Calculated properties

[rev-vdW-DF2] CaZn2AlSn (space group F222) (remark: doubtful: it includes the strain energy of another functional's geometry): mixing enthalpy with respect to I4/mmm CaZn2Al2 and I4/mmm CaZn2Sn2 = 10.99 meV per atom